{"formula": "BeCdO₂", "sg": "P-4m2", "xc": "SevenNet-l3i5 (machine-learned potential)", "energy difference ΔE with respect to the Pmn21 phase [meV/atom]": 77.23}
{"formula": "BeZnSe2", "sg": "I-42d", "xc": "r²SCAN+D3(BJ)", "remark": "doubtful: it includes the strain energy of another functional's geometry", "energy difference ΔE with respect to the Pmn21 phase [meV/atom]": -10.05}